Calculated properties

compound & space group & case & functional & remark & result \\
\hline
monoclinic HfO2 & P21/c & C on O's site next to Ti on Hf's site, charge +2, on the O site with 3 Hf at 2.04 to 2.14 Å, atom: Ti with 6 O at 1.95 to 2.32 Å and 1 C at 1.98 Å, part of the defect & HSE06 ΔSCF on r2SCAN geometries & such values missed their lab check, which had only other elements & Ti 2p BE shift referenced to the titanium-on-hafnium defect with charge 0 -1.42 eV \\
amorphous InZnO_x (In/Zn = 1/2) & - & H atom (neighbours In at 1.84 Å (which has 5 O), Zn at 1.87 Å (4 O); nearest O at 2.45 and 2.80 Å) at an O vacancy holding one H (charge +1; as H on metal; the missing O was bonded to 3 In and 2 Zn; nearest metals Zn at 1.9 Å, In at 2.1 Å, In at 2.5 Å, In at 2.7 Å and Zn at 2.7 Å) & DFT (r2SCAN) & such values missed their lab check, which had only other elements; a learned potential made the glass & nuclear quadrupole coupling constant C_Q of ²H 0.046 MHz; η_Q 0.44 \\
B2H6 on α-cristobalite SiO2 (101) with 4.9 F per square nanometre & - & associative (non-dissociative) adsorption at 0.61 nm⁻² & ωB97M-V//r2SCAN+rVV10 & not checked against measurements & adsorption energy (negative if bound) -0.27 eV \\
amorphous In-Ga oxide (In:Ga = 1:5) & - & In atom (bonded to 6 O; 2.94 Å from the defect) at interstitial H (charge +1; as a hydroxyl; nearest metals Ga at 2.3 Å, In at 2.6 Å, Ga at 2.7 Å, In at 2.9 Å and In at 2.9 Å) & HSE06 on r2SCAN geometries & such values missed their lab check, which had only other elements; a learned potential made the glass & nuclear quadrupole interaction constant C_Q(¹¹⁵In) 359 MHz \\
zincblende boron nitride & - & vacancy–fluorine complex (Va_N–F_N), lowest-energy structure on the migration pathway & DFT-PBEsol & the pair may not be bound; a rival form or path lies close; not checked against measurements & lowest principal value of the elastic dipole tensor for q = +3, E_F = E_VBM (positive = expansive) 8.7 eV; middle principal elastic dipole moment at charge +3, Fermi level at VBM (sign convention: positive expands the crystal) 9.4 eV; largest eigenvalue of the defect force-dipole tensor at charge +3, with the Fermi level at the valence band edge (positive when the defect expands the lattice) 10.3 eV \\
[TiF4(H2O)2](aq) + e⁻ ⇌ [TiF4(H2O)2]⁻(aq) & - & - & ωB97M-V/SMD//B3LYP-D4 with 12 explicit outer waters & the method's mean absolute error on like measurements is 0.19 V & standard reduction potential vs. SHE 0.04 V \\
an N vacancy with added F near the interface of Al2O3 on GaN(0001) & - & 4.1 Å into the GaN from interface 1, the Ga face, (0001), of GaN against Al2O3 & HISS & one site in one model; the same calculation in HSE06 missed its lab check & +2/0 CTL relative to the GaN VBM 3.08 eV \\
dissociation of adsorbed COOH into adsorbed CO2 and adsorbed H on the Si-terminated (021) surface of ZrSi2 (c < a < b setting) & - & - & harmonic transition-state theory on r2SCAN+rVV10//rev-vdW-DF2 & the same calculation in rev-vdW-DF2 missed its lab check on barriers & log10 k_f(200 °C) in s⁻¹ 5.9; log10 k_f(300 °C) in s⁻¹ 7.0; log10 k_f(400 °C) in s⁻¹ 7.8; log10 of the reverse reaction rate per site in s⁻¹ at unit coverages and 300 °C 4.8 \\
Si-site vacancy in the interface region of SiO2 on a 4H-SiC(11-20) substrate & - & interface 1, 2.3 Å deep in SiC (4H polytype), site with C coordination number 4 & DFT (r2SCAN) & one site in one model; the same calculation in HSE06 missed its lab check & spacing of the (q/q−1) and (q+1/q) charge transition levels, U_eff = ε(q/q−1) − ε(q+1/q), at q = -3 0.58 eV \\
monoclinic (P21/c) Hf0.5Zr0.5O2 with Mg on 3.12% of the cation sites and Ta on 6.25% of the cation sites & - & stress-free, one quasi-random Zr15Hf14Ta2MgO64 cell & r2SCAN+rVV10 & not checked against measurements & bulk modulus (Voigt–Reuss–Hill average) 177 GPa; modulus of rigidity (Hill average) 96 GPa \\
reaction Rh(acac)(cod)* → Rh(cyclo[CH2CH2CHCHCH2CHCHCH])(acac)* + H* on Rh(211) precovered with 7.3 CO per nm² & - & 1.78 nm² cell, acac: acetylacetonate, cod: 1,5-cyclooctadiene & r2SCAN+rVV10//rev-vdW-DF2 & the same calculation in rev-vdW-DF2 missed its lab check on clean surfaces' barriers; the slab's lower magnetic state isn't used & forward activation barrier from the adsorbed reactant 1.28 eV \\
HfZrO4 & Pc & Al on Zr's site next to W on Hf's site, polar orthorhombic phase, Hf and Zr in alternate (001) planes, charge -3, spin 1, about C1 symmetry, nucleus: Al with 6 O at 1.83 to 2.09 Å, part of the defect, 3.66 Å from the atom with the most spin & r2SCAN on HSE06 geometries & - & ²⁷Al quadrupolar coupling constant -6.19 MHz; atomic spin population (Voronoi partitioning) 0.008 electrons \\
the reaction WCl5(g) + 5 SiH(CH3)3(g) → W(s) + 5 SiCl(CH3)3(g) + 5/2 H2(g) & - & - & ωB97M-V with measured sublimation enthalpies & this method missed its lab check & heat of reaction at 298 K (ΔH) -5.57 eV \\
lone In adatom on stepped Ag(111) at the B step (triangular microfacet) & - & - & RPBE & - & step attachment energy at the ascending step edge, relative to the terrace (negative if bound to the step) -0.358 eV \\
In2O3 (amorphous) & - & O atom (bonded to 4 In; 2.66 Å from the defect) at an O vacancy (charge 0; the missing O was bonded to 4 In; nearest metals In at 1.8 Å, In at 1.9 Å, In at 2.2 Å, In at 2.9 Å and In at 3.5 Å) & DFT (r2SCAN) & such values missed their lab check; a learned potential made the glass; it may ionize in a larger cell; the sign means little, as η is near 1 & nuclear quadrupole coupling constant C_Q of ¹⁷O 2.31 MHz; η_Q 0.98 \\
dissociation of adsorbed cyclo[CH(SiI2)CHCHCHCH] into adsorbed Cp and adsorbed SiI2 on Mo/Si-terminated tetragonal MoSi2(110) & - & - & harmonic transition-state theory on rev-vdW-DF2 & this method missed its lab check on barriers & log10 k_f(200 °C) in s⁻¹ 4.6; log10 k_f(300 °C) in s⁻¹ 6.3; log10 k_f(400 °C) in s⁻¹ 7.4; log10 of the reverse reaction rate per site in s⁻¹ at unit coverages and 300 °C 8.3 \\
initially bare Si(100), with buckled dimers (p(2×2)), after adsorbing 1.7 S per nm² & - & 1.18 nm² cell & r2SCAN+rVV10 & - & average Bader charge on added S atoms coordinated to 2 Si -1.26 e; mean S-Si bond length for added sulfur bonded to 2 Si 2.168 Å \\
reaction Ru(CO)4* → Ru(CO)3* + CO* on Ru/Si-terminated CsCl-type RuSi(110) precovered with 4.1 CO per nm² & - & supercell area of 0.97 nm² & rev-vdW-DF2 & this method missed its lab check on clean surfaces' barriers; the barrier may be too high, as the path starts above the reactants' lowest state; the saddle has no imaginary mode on a rigid slab & transition-state energy referenced to the vapor-phase reactant -2.82 eV \\
reaction HCl* → Cl* + H* on Si-terminated IrSi(011) (axes b < a < c) precovered with 10.2 P per nm² & - & supercell area of 1.57 nm² & RPBE//rev-vdW-DF2 & the surface itself rearranges; the layer rearranges into a higher form than its reference, and a lower one may exist; an adsorbed state may be short-lived & reverse E_a relative to isolated adsorbed products 0.75 eV \\
bare tetragonal SrTiO3(001), SrO-ended & - & ordered monolayer of the phosphonic acid C4H11O3P (R-PO(OH)2 → RPO3H* + H*, R = butyl, H* on a surface anion), 2.2 molecules per nm², 2 per cell & BEEF-vdW on rev-vdW-DF2 geometries & not checked against measurements; protons moved, so the layer isn't quite the equation's product; includes a rearrangement of the surface & energy of reaction per attached molecule starting from the unfunctionalised substrate and the gas (negative if downhill) -3.42 eV \\
thermal ALD of CuAl on Al/Cu-terminated η2-CuAl(001) (axes b < c < a) from [Cu(iPr-amd)]2, then Al(N(CH3)2)3, then H2 & - & doses: 10 Pa for 2 s then 100 Pa for 10 s then 100 Pa for 10 s, with 5 s purges, iPr-amd: N,N'-diisopropylacetamidinate & a mean-field microkinetic model on optB88-vdW//rev-vdW-DF2 (worse than guessing on published processes) & this model missed its lab check; growth from the precursor alone may be false; the precursor already loosens a ligand as it lands; the model has no sink for the precursor's carbon, so any that stays limits growth; the cycles deposit an excess of the co-reactant's metal, off the film's composition, with solid C favoured; the co-reactant alone keeps depositing its own metal; not yet steady & net Al growth per cycle at 300 °C 2000 atoms/nm²; net Cu growth per cycle at 300 °C 0.17 atoms/nm² \\
niobium carbide & #225 & vacancy-mediated migration of sodium, substituting for Nb, as a complex with a vacant Nb site & RPBE on r2SCAN geometries & the same calculation in r2SCAN missed its lab check; the ideal crystal is unstable in this method; an upper bound & E_a for diffusion at constant c_v 4.26 eV \\
excess nitrogen atom in a-Ru50Ta50 & - & one simulation cell, preferred (lowest-energy) site, with Ta at 2.06, 2.07, 2.10, 2.16, 2.19 Å & DFT (r2SCAN) & a most stable site has a host atom moved to another place, and a lower one may have been missed; a learned potential made the glass & N vibrational frequency (frozen host, lowest of three modes) 472 1/cm; frozen-host N vibrational frequency ν_2 (second of three in ascending order) 515 1/cm; frequency of the highest of three localized N vibrations with the host held fixed 623 1/cm \\
beta-Si3N4 & P63/m & Al on Si's site next to a vacancy of N, on the N site with 3 Si neighbours at a mean 1.73 Å, net spin 0 μB at charge +2 and 1 μB at charge +1 & HISS & one charge is never the lowest (negative U) & mass-weighted structural difference ΔQ = (Σ m_i ΔR_i²)^½ between charge states +2 and +1 3.86 amu^½ Å; max. atomic displacement, +2/+1 0.52 Å \\